Relaxed structures from a DFT study of the gas-phase protolysis RuCl2(CO)3 + HI → RuClI(CO)3 + HCl

They can include metastable forms and fragments. Learned potentials proposed many of the starting structures.

A free molecule (3 C, 1 Cl, 1 I, 3 O and 1 Ru atoms, singlet), relaxed in ωB97X-D3(BJ):
9
pbc="F F F"
Ru -0.173 -0.376 -0.363
C 0.763 1.048 -1.306
O 1.334 1.858 -1.852
C 0.856 -0.209 1.146
O 1.507 -0.151 2.075
C -1.559 0.706 0.419
O -2.384 1.334 0.878
Cl 1.151 -1.81 -1.604
I -1.495 -2.4 0.606

The products' complex (3 C, 2 Cl, 1 H, 1 I, 3 O and 1 Ru atoms, singlet), relaxed in ωB97X-D3(BJ):
11
pbc="F F F"
Ru -0.132 0.017 -0.019
C 1.649 -0.384 0.631
O 2.686 -0.641 1.008
C 0.397 1.288 -1.345
O 0.703 2.045 -2.131
C -0.172 -1.402 -1.249
O -0.21 -2.273 -1.973
Cl -0.445 1.685 1.837
Cl -0.963 -1.396 1.73
I -2.607 0.516 -0.846
H -0.906 0.543 2.357

The reactants' complex (3 C, 2 Cl, 1 H, 1 I, 3 O and 1 Ru atoms, singlet), relaxed in ωB97X-D3(BJ):
11
pbc="F F F"
Ru 0.107 -0.037 -0.044
C 0.977 1.338 -1.025
O 1.502 2.128 -1.641
C 1.104 0.29 1.557
O 1.719 0.471 2.493
C -1.414 1.039 0.413
O -2.323 1.671 0.66
Cl -1.045 -0.561 -2.062
Cl 1.912 -1.432 -0.689
I -1.078 -2.279 0.934
H -1.462 -2.628 -0.597
